Simulation summary

Mo6PbS8 [R-3] by DFT-PBEsol => formation enthalpy -0.77 eV per atom